Relaxed structures from a DFT study of an O vacancy near the interface of nitrided SiO2 on the polar faces of 4H-SiC

They can include metastable forms and reference structures, such as a clean host or a free molecule. Learned potentials proposed many of the starting structures, and made any amorphous part.

A reaction's end (C83H5N13O62Si122), relaxed in HSE06:
285
Lattice="11.0972 0 0 -0.4268 11.089 0 -0.4669 -0.38 26.8402" pbc="T T T"
C 7.999 0.713 0.564
C 2.043 2.069 0.74
C 3.299 7.299 0.715
C 0.21 7.951 0.702
C 10.144 2.947 0.827
C 6.351 6.518 0.76
C 1.226 5.064 0.889
N 8.384 8.79 0.914
N 5.416 9.569 0.894
N 10.554 10.973 0.923
N 5.016 1.378 0.956
N 7.106 3.608 0.999
N 4.205 4.286 1
N 9.257 5.825 1.035
N 2.46 10.251 0.968
Si 9.741 1.139 1.33
Si 5.039 7.856 1.305
Si 10.055 9.291 1.323
Si 7.114 10.012 1.276
Si 1.588 0.327 1.379
Si 6.691 1.904 1.378
Si 3.772 2.592 1.391
Si 2.957 5.52 1.447
Si 8.056 7.078 1.425
Si 2 8.553 1.356
Si 4.149 10.759 1.389
Si 0.778 3.337 1.452
Si 8.786 4.138 1.458
Si 5.854 4.78 1.455
Si -0.152 6.252 1.488
C 9.693 1.132 3.232
C 5.003 7.771 3.216
C 1.999 8.495 3.248
C 10.134 9.238 3.23
C 7.138 10.029 3.203
C 1.587 0.377 3.267
C 6.72 1.854 3.264
C 3.723 2.59 3.281
C 0.756 3.333 3.315
C 8.84 4.086 3.321
C 5.866 4.827 3.319
C 2.892 5.563 3.313
C -0.112 6.286 3.337
C 7.987 7.056 3.297
C 4.15 10.73 3.271
Si 6.285 0.137 3.895
Si 3.295 0.866 3.907
Si 0.309 1.602 3.901
Si 8.417 2.35 3.906
Si 5.436 3.087 3.914
Si 2.463 3.827 3.929
Si 10.556 4.559 3.939
Si 7.565 5.327 3.937
Si 4.593 6.061 3.92
Si 1.599 6.784 3.923
Si 9.697 7.536 3.921
Si 6.708 8.296 3.875
Si 3.718 9.002 3.879
Si 0.73 9.737 3.889
Si 8.847 10.485 3.862
C 6.283 0.129 5.792
C 3.296 0.864 5.798
C 0.307 1.599 5.79
C 8.421 2.343 5.796
C 5.44 3.086 5.799
C 2.454 3.827 5.809
C 10.557 4.562 5.816
C 7.565 5.317 5.815
C 4.588 6.055 5.803
C 1.594 6.783 5.809
C 9.695 7.53 5.805
C 6.702 8.275 5.781
C 3.717 8.995 5.783
C 0.734 9.728 5.784
C 8.844 10.472 5.766
Si 1.587 0.36 6.406
Si 9.698 1.1 6.402
Si 6.715 1.851 6.421
Si 3.734 2.59 6.415
Si 0.743 3.326 6.417
Si 8.841 4.076 6.414
Si 5.859 4.815 6.426
Si 2.883 5.556 6.42
Si -0.121 6.297 6.418
Si 7.986 7.042 6.426
Si 5.001 7.776 6.423
Si 2.014 8.504 6.429
Si 10.125 9.249 6.42
Si 7.136 9.99 6.413
Si 4.148 10.719 6.418
C 1.588 0.349 8.285
C 9.696 1.089 8.281
C 6.713 1.85 8.307
C 3.737 2.588 8.289
C 0.741 3.323 8.298
C 8.834 4.077 8.285
C 5.853 4.809 8.312
C 2.883 5.55 8.295
C -0.126 6.298 8.294
C 7.989 7.032 8.319
C 4.998 7.765 8.311
C 2.011 8.498 8.326
C 10.126 9.246 8.313
C 7.134 9.982 8.304
C 4.146 10.714 8.312
Si -0.112 -0.123 8.943
Si 7.991 0.616 8.934
Si 5.004 1.354 8.934
Si 2.039 2.061 8.888
Si 10.096 2.823 8.87
Si 7.138 3.58 8.934
Si 4.147 4.311 8.94
Si 1.17 5.083 8.891
Si 9.277 5.791 8.938
Si 6.277 6.534 8.943
Si 8.419 8.76 8.943
Si 5.427 9.481 8.945
Si 3.294 7.265 8.957
Si 0.298 8.008 8.961
Si 2.436 10.221 8.954
C 2.046 2.043 10.748
C 10.083 2.816 10.72
C 1.171 5.088 10.749
C 7.99 0.617 10.827
C 4.998 1.352 10.825
C 7.143 3.582 10.825
C 4.144 4.306 10.838
C 9.285 5.785 10.842
C 6.279 6.528 10.835
C 8.42 8.764 10.833
C 5.419 9.466 10.842
C -0.109 -0.124 10.851
C 3.286 7.249 10.861
C 0.288 7.999 10.873
C 2.43 10.21 10.86
Si 0.734 3.315 11.137
Si 9.707 1.12 11.439
Si 6.704 1.859 11.434
Si 8.867 4.05 11.443
Si 7.998 7.032 11.427
Si 4.147 10.713 11.447
Si 1.592 0.365 11.503
Si 3.706 2.58 11.45
Si 5.856 4.8 11.454
Si 2.851 5.516 11.483
Si -0.103 6.256 11.502
Si 4.991 7.734 11.491
Si 1.998 8.478 11.489
Si 10.118 9.251 11.497
Si 7.124 9.985 11.451
C 0.73 3.298 12.86
C 9.721 1.14 13.337
C 6.687 1.871 13.304
C 5.879 4.801 13.347
C 8.003 7.037 13.283
C 7.11 9.995 13.334
C 4.144 10.705 13.326
C 3.684 2.585 13.356
C 8.893 4.043 13.375
C 2.835 5.464 13.413
C 4.971 7.704 13.414
C 1.992 8.467 13.371
C 10.103 9.258 13.422
C 1.587 0.37 13.489
C -0.09 6.223 13.47
Si 6.254 0.149 13.932
Si 0.356 1.793 13.869
Si 8.406 2.339 13.925
Si 2.211 3.699 13.871
Si -0.369 4.351 13.89
Si 7.606 5.32 13.88
Si 3.704 8.989 13.922
Si 3.329 0.862 13.984
Si 5.415 3.107 13.98
Si 4.555 5.935 14.041
Si 9.68 7.505 13.985
Si 6.706 8.248 13.954
Si 8.8 10.522 13.962
Si 1.631 6.721 14.096
Si 0.716 9.687 14.082
C 0.727 3.204 15.165
H 6.731 8.266 15.429
O 7.658 5.512 15.494
O 3.621 0.959 15.604
O 8.389 2.181 15.571
O 3.538 9.065 15.551
O 8.53 10.72 15.594
N 6.281 0.406 15.673
N 5.371 3.089 15.746
O 4.576 5.651 15.678
N 9.512 7.593 15.709
N 1.891 6.828 15.849
N 0.739 9.31 15.817
Si 7.897 0.739 16.184
H 0.733 3.123 16.247
Si 5.03 1.452 16.277
Si 2.224 8.472 16.282
Si 8.591 6.371 16.508
Si 5.001 4.478 16.733
H 0.503 4.876 16.666
Si -0.536 8.533 16.724
H 9.156 4.302 17.046
Si 1.044 6.089 17.208
O 9.376 5.195 17.322
O 7.696 7.202 17.546
O 0.067 7.333 17.636
O 7.863 0.865 17.76
O 3.87 3.908 17.794
O 6.047 5.162 17.785
O 2.591 8.464 17.84
O 4.821 1.496 17.886
O 9.977 9.47 17.902
Si 6.675 6.452 18.544
Si 3.894 2.564 18.711
O 1.492 5.711 18.758
O 0.084 0.678 18.858
O 2.376 2.026 18.86
O 5.587 7.59 18.9
Si 7.565 0.294 19.233
Si 9.972 10.379 19.227
O 1.892 10.487 19.24
O 5.902 10.331 19.271
Si 2.359 8.952 19.353
Si 1.571 0.804 19.507
O 8.449 10.565 19.633
O 7.532 5.959 19.811
Si 5.352 8.895 19.826
Si 0.753 6.417 20.043
O 7.456 1.627 20.133
O 10.226 6.164 20.096
O 1.312 7.957 20.08
O 3.773 8.978 20.117
O 4.491 2.703 20.202
O -0.446 9.875 20.64
O 8.862 3.889 20.727
Si 8.836 5.526 20.659
O 1.378 0.934 21.122
O 6.1 8.572 21.204
Si 7.883 2.709 21.265
O 1.255 5.755 21.434
Si 5.077 2.597 21.702
O 6.487 3.395 21.746
Si 0.184 10.775 21.849
O 7.65 10.471 22.137
O 5.45 1.089 22.187
O 8.576 6.077 22.156
O 8.595 1.913 22.491
Si 6.647 9.274 22.529
O 3.984 3.131 22.749
O 10.528 0.197 22.802
O 1.251 10.016 22.805
Si 8.957 0.416 23.001
Si 1.328 5.825 23.029
Si 7.766 6.608 23.429
O 7.43 8.172 23.357
O 5.433 9.887 23.393
O 2.382 6.952 23.486
Si 5.312 0.295 23.592
O 1.856 4.404 23.554
O 6.41 5.752 23.656
O -0.064 6.152 23.765
O 3.748 0.243 23.893
Si 3.205 3.69 24.039
Si 2.046 10.403 24.168
O 8.583 0.068 24.554
O 4.615 7.354 24.728
O 6.129 0.98 24.831
O 4.227 4.712 24.763
Si 5.322 5.896 24.831
O 8.657 6.532 24.757
Si 3.019 7.564 24.821
O 2.57 9.092 24.926
O 2.667 2.573 25.083
Si 10.137 6.071 25.106
O 1.532 0.171 25.151
O -0.026 2.201 25.241
O 8.297 2.404 25.381
Si 7.601 0.918 25.537
O 10.001 4.498 25.499
Si 1.449 1.69 25.704
Si 9.759 2.94 25.854
O -0.307 7.163 26.148
O 6.134 5.875 26.222
O 2.551 6.749 26.151
H 0.797 4.688 26.641
